NbSn<sub>2</sub>Te<sub>6</sub> (#6)
functional: r²SCAN+rVV10
density: 6.60 g/cm³
energy above competing phases: 40 meV/atom
cohesive energy: 3.49 eV/atom
states at Fermi level: 0.17 per eV per atom

BaO (P42/mnm)
functional: DD-r²SCANH with spin-orbit coupling
calculated band gap: 4.07 eV
experiment: BaO (NaCl structure, Fm-3m): band gap = 3.98 eV (2 K, direct, at X)

CrF<sub>3</sub> (#74)
functional: r²SCAN+U
calculated band gap: 3.38 eV

Nb<sub>3</sub>TiYCa<sub>3</sub>O<sub>12</sub> (#7), double counting: following, bands: pbesol, kelvin: 600
functional: PBEsol+DMFT at 600 K, paramagnetic
paramagnet's gap by DMFT: 0.0 eV
paramagnet's largest lasting local moment along one axis by DMFT: 0.74 μB
largest instantaneous local moment along one axis by DMFT: 1.65 μB

Al<sub>3</sub>ScO<sub>6</sub> (#164)
functional: DFT (r2SCAN)
magnetic moment: 0.00 μB per atom

CoS (#216), spin-restricted
functional: DFT (r2SCAN)
density: 5.06 g/cm³
cohesive energy: 4.12 eV/atom
states at Fermi level: 1.125 per eV per atom
experiment: CoS (P63/mmc): density = 5.95 g/cm³, cohesive energy = 4.1 eV per atom

Rh<sub>6</sub>CrMo (#187)
functional: DFT (r2SCAN)
shear modulus: 127 GPa
Young's modulus: 328 GPa

BiBa<sub>2</sub> (#139), (110) facet
functional: r²SCAN+rVV10
surface energy: 0.57 J/m²

Fe<sub>3</sub>MgO<sub>4</sub> (#31), double counting: following, bands: pbesol, kelvin: 600
functional: PBEsol+DMFT at 600 K
magnetic ions' share of the states at the poorer edge of the gap by DMFT, taken as 0 if there is no gap or a wide band sets it: 0.00 %

Sn<sub>2</sub>ZnAgTa<sub>2</sub>TiGe (#79)
functional: DFT (r2SCAN)
remark: the magnetic order is undecided
magnetic moment: 0.01 μB per atom

AlMn<sub>3</sub>La<sub>2</sub>Sr<sub>2</sub>Si<sub>4</sub>B<sub>12</sub> (#5)
functional: DFT (r2SCAN)
density: 4.45 g/cm³
cohesive energy: 5.43 eV/atom
states at Fermi level: 0.217 per eV per atom

MnNaO<sub>2</sub> (#141)
functional: r²SCAN+U
density: 4.29 g/cm³
experiment: MnNaO2 (β, Pmmn): density = 4.2 g/cm³